First-principles data

Calculations on Hf3TiSe5Te3 (P3m1) with DFT-r2SCAN yield a D(E) averaged from about 0.4 eV below to about 0.4 eV above E_F of 0.255 states/eV per atom.

With DFT-PBEsol, we obtain for Fe4Co3Mn (Pmmm) a total magnetic moment per atom of 2.13 μB per atom.

With DFT-r2SCAN, we obtain for a neutral Mg interstitial in CaMg8Al4 (C2/m) (26-atom cell) a maximum atomic displacement in the host lattice of 1.737 angstrom.

Calculations on a neutral copper-on-zinc antisite defect (Cu_Zn) in AuCu₂Zn (No. 123) (32-atom host supercell, chemical potentials taken from the elemental phases) with r2SCAN+SOC yield a formation energy of 0.32 eV.

With TASK, we obtain for the (0 0 1) face of MoSi₂ (No. 62) (t_film = 16.7 Å) a WF of 3.17 eV. In experiments on MoSi2 (I4/mmm), the work function is 4.73 eV.

With DFT-r2SCAN, we obtain for PrVO3 (Pm-3m) a calculated E_gap of 0.00 eV.

Calculations on a two-dimensional crystal of Sb₂SSeTe (No. 8) (2L) with SCAN+rVV10 (remark: doubtful) yield a conduction band minimum below the vacuum level of 5.24 eV.

With DFT-r2SCAN, we obtain for the (101̄0) face of MgIn₂ (No. 189) (t_film = 9.7 Å) a WF of 3.71 eV.

Calculations on a (10-11) film of SrZn2 (about 14 Å thick, with Ca for the outermost Sr) with DFT-PBEsol yield a WF of 2.96 eV.

With HSE12, we obtain for the (110) surface of Ti3ZnAl (Cmcm) (7.6 Å film) a WF of 3.57 eV.

With DFT-PBEsol, we obtain for Ta₂WMo₈ (No. 12) an average volume per atom of 15.7 A^3/atom.

Calculations on Hf₅NbFe₄ (No. 123) with DFT-HSE06 (remark: doubtful: it includes the strain energy of another functional's geometry) yield a heat of formation of 0.12 eV atom⁻¹.

With DFT-HSE06, we obtain for a substitutional niobium impurity at the tellurium site (Nb_Te) in a sheet of ZrTeS₄ (sublattice concentration 1/6) (remark: doubtful) a conduction band minimum below the vacuum level of 4.90 eV.

With DFT-PBEsol, we obtain for the (112̄0) face of InGaF₆ (No. 148) (t_film = 5.2 Å) a γ_surf of 0.68 J/m².

With optB86b-vdW, we obtain for HfTiVSi₂Ge (No. 59) a D(E) averaged from about 0.4 eV below to about 0.4 eV above E_F of 0.694 states/eV per atom.

With DFT-PBEsol, we obtain for a substitutional manganese impurity at the nickel site (Mn_Ni) in LaNi₂Al₅ (No. 71) (sublattice concentration 1/8) a D(E) averaged from about 0.4 eV below to about 0.4 eV above E_F of 0.409 states/eV per atom, a spin polarisation of the electronic states near the Fermi level of -5.93 %, a net μ_spin per cell of 1.135 μ_B and a maximum atom-resolved spin moment of 1.259 μ_B.